Formula  Space group  Theory  Calculated VBM–CBM gap [eV]
InAl3P4 (indium aluminum phosphide)  Amm2  GW (G0W0@HSE06)  2.35
S4SeTe3W4  Cm  r2SCAN+D3(BJ)  0.20